## tetragonal GaAl2N3 in I-4m2, no. 119, (100) surface, t_film = 7.8 Å
HISS results
ionization potential: 6.7 eV